DFT results

* La₂Sb [I4/mmm], Sn-on-Sb substitution, site fraction 1/10: r2SCAN (remark: doubtful: it includes the strain energy of another functional's geometry) energy of substitution 1.0 eV
* CSi₇ [Pmm2], In-on-C substitution, site fraction 1/4: AM05 (remark: doubtful: it includes the strain energy of another functional's geometry) energy of substitution 0.2 eV
* WMoTe₄ [P-3m1], Bi-on-Te substitution (site 3 of 4), site fraction 1/24: r2SCAN (remark: doubtful: it includes the strain energy of another functional's geometry) energy of substitution 1.5 eV
* CdZn3SeSTe2 [Cm], Cl substituting for S, 1 in 4: PBE energy of substitution 0.7 eV
* La₂Zn₁₇ [R-3m], Hf-on-La substitution, site fraction 1/4: PBEsol energy of substitution 1.8 eV
* WMoSe₄ [P-6m2], Cl-on-Se substitution (next to 3 Mo), -1.6% biaxial strain in the (0001) plane, 1/16 doping: LDA (remark: doubtful: it includes the strain energy of another functional's geometry) energy of substitution 0.2 eV
* ScInSi₂O₇ [C2], Cd-on-In substitution, site fraction 1/4: SevenNet-l3i5 (machine-learned potential) energy of substitution 2.0 eV
* RuIrSi₂ [P4/mmm], In-on-Ir substitution, site fraction 1/8: LDA (remark: doubtful: it includes the strain energy of another functional's geometry) energy of substitution 3.6 eV
* Ga₃Al₃AsSb₅ [P1], Se-on-Sb substitution (site 3 of 5), site fraction 1/10: LDA (remark: doubtful) energy of substitution -0.5 eV
* NiCu [P-6m2], Fe-on-Ni substitution, site fraction 1/18: PET-OMat-S (machine-learned potential) energy of substitution 0.1 eV
* GaAl5Sb6 [P3m1], Si substituting for Al (site 1 of 5), 1 in 15: PET-OMAD-S+D3(BJ) (machine-learned potential) energy of substitution 0.7 eV
* Sn₂SSe₃ [P3m1], P-on-S substitution, site fraction 1/4: PBE+D3(BJ) (remark: doubtful) energy of substitution 1.7 eV
* TiTaCN [R3m], S-on-C substitution, site fraction 1/7: PBEsol energy of substitution 1.3 eV
* Ga2AsSb [P3m1], Cd substituting for Ga (next to 3 As and 1 Sb), 1 in 18: PBE energy of substitution 0.4 eV
* PaSO [F-43m], N-on-S substitution, site fraction 1/8: r2SCAN+SOC energy of substitution -3.2 eV
* HfSnO₄ [Cmmm], F-on-O substitution (next to 1 Hf and 2 Sn), site fraction 1/16: AM05 (remark: doubtful: it includes the strain energy of another functional's geometry) energy of substitution 0.4 eV